Simulation summary

Task: estimate the HSE06 result for the Sr2Bi2O2S3(010) surface (C2/m) (thickness t = 7.9 Å).
Answer: surface energy 0.5 J m⁻²

Q: What does TM give for the point defect Mg_Ti⁰ in magnesium titanium aluminum sulfide Mg2Ti3AlS8 (R-3m) (28-atom supercell)?
A: The density of states within about 0.4 eV of the Fermi energy is 0.395 states/eV per atom, the spin polarization P close to the Fermi level is 77.81 %, the net spin magnetic moment per cell is 3.993 μB and the largest atomic spin magnetic moment is 0.706 μB.

Q: What does PBEsol give for a (101) slab of barium nickel gold phosphide BaNiAuP (P4/nmm) (thickness t = 7.3 Å) (remark: doubtful)?
A: The density of states within about 0.2 eV of the Fermi energy is 0.687 states/eV per atom.

Q: What does r2SCAN give for the point defect Os_Rb⁰ in Rb2OsF2Cl4 (C2/m) (36-atom supercell)?
A: The average outward displacement of the defect's nearest neighbors is 0.104 Å and the maximum change in position of a host atom is 0.395 Å.

Task: estimate the MACE-MPA-0 (machine-learned potential) result for the yttrium nickel telluride Y3NiTe (P21/m).
Answer: bulk modulus B0 52 GPa

Q: What does HSE06 give for Zr2Ni2GaSb (I-42d)?
A: The lattice parameter a is 5.984 Å, the lattice parameter c is 11.96 Å, the mass density is 7.622 g/cm3, the mean nearest-neighbour distance is 2.560 Å and the mean separation ⟨d⟩ between zirconium and its 10 closest neighbors is 2.832 Å.

Task: estimate the HSE12 result for SmTlS2 (R-3m).
Answer: net magnetic moment μ 1.3 μB/atom

Q: What does r²SCAN+D3(BJ)-ATM give for Sr3HfGe2O9 (P-3m1)?
A: The theoretical largest energy gap near the Fermi level is 3.286 eV and the theoretical HOMO-LUMO gap is 3.286 eV.

Q: What does r2SCAN give for the magnesium scandium gold silicide MgScAu2Si2 (P-6m2)?
A: The ΔEf is -0.6 eV per atom.

Task: estimate the PBEsol result for the point defect V_Fe⁰ in manganese iron germanide Mn5FeGe3 (P63/mcm) (36-atom supercell).
Answer: density of states within about 0.4 eV of the Fermi energy 0.863 states/eV per atom, spin polarization P close to the Fermi level 4.85 %, net spin magnetic moment per cell 48.53 μB and largest atomic spin magnetic moment 2.545 μB

Task: estimate the r2SCAN result for the titanium nickel gallium nitride Ti4NiGaN2 (P-6m2).
Answer: density of states within about 0.2 eV of the Fermi energy 0.665 states/eV per atom

Task: estimate the EAM (force field) result for FePt4Ni3 (I4/mmm).
Answer: frequency of the lowest Γ-point optical mode (negative values denote imaginary frequencies) 77.68 cm⁻¹

Q: What does HSE06 give for the point defect Ni_Co in calcium cobalt copper nitride Ca2CoCuN2 (Pmmm) (1 in every 4 substituted) (remark: doubtful: it includes the strain energy of another functional's geometry)?
A: The ΔE_sub is 0.6 eV.

Q: What does PBEsol give for the (11-20) surface of In3GaAs4 (P3m1) (6.3 Å film)?
A: The ionization energy is 5.2 eV.

Q: What does PBEsol+DMFT give for S substituting for O (site 2 of 2) in SrNi4O8 (R-3m) (1 in 16)?
A: The maximum long-time d-shell magnetic moment in the paramagnetic phase is 1.689 μB and the max. d-shell μ_inst is 1.782 μB.

Task: estimate the HSE06 result for a (001) slab of magnesium mercury oxide MgHgO2 (C2/c) (thickness t = 5.3 Å).
Answer: surface energy 0.2 J m⁻²

Q: What does r²SCAN+rVV10 give for the point defect I_i⁰ in cesium manganese iodide Cs3MnI5 (I4/mcm) (relative to the pure elements, supercell of 36 atoms) (remark: doubtful: it includes the strain energy of another functional's geometry)?
A: The formation energy E_f is 0.2 eV.

Q: What does r2SCAN give for the point defect Mo_Al⁰ (next to 7 Al, 3 Cu and 2 Mo) in TaMoCuAl8 intermetallic (Cm) (relative to the pure elements, supercell of 33 atoms)?
A: The formation energy E_f is 0.9 eV.

Q: What does r2SCAN give for the cesium rubidium rhodium oxide Cs2Rb2RhO4 (Cm)?
A: The largest atomic spin magnetic moment is 1.629 μB, the median energy of optical transitions is 6.048 eV and the mixing energy relative to Cs4RhO4 and Rb4RhO4 in the C2/m structure is 8.800 meV/atom.

Task: estimate the LAK result for BeAg2SiSe4 (I-4).
Answer: threshold energy for strong absorption (10 per micrometer) 3.073 eV, optical reflectivity at a wavelength of 589 nm 22.00 %, n(589 nm) 2.767, absorption index k at 589 nm 0.005, n(193 nm) 2.253 and absorption index k at 193 nm 1.476

Q: What does HSE12s give for a (110) slab of magnesium silver phosphide MgAgP (F-43m) (thickness t = 8.6 Å)?
A: The theoretical E_gap is 0.8 eV.

Q: What does r²SCAN+rVV10 give for a (10-11) slab of Mn3Ga4 intermetallic (R-3m) (thickness t = 10.6 Å)?
A: The net magnetic moment μ is 1.5 μB/atom.

Q: What does rMS-RPBEl give for a film with its surfaces parallel to the (010) planes of calcium lead tin oxide Ca2PbSnO6 (slab thickness of about 12 Å, indexed in the ordered cell, O atoms nearest the surface replaced with Se)?
A: The CBM depth below vacuum is 5.3 eV.

Task: estimate the r2SCAN result for the point defect S_Sn⁰ in barium tin sulfide Ba3SnS4 (Pmm2) (relative to the pure elements, supercell of 32 atoms).
Answer: formation energy E_f 0.2 eV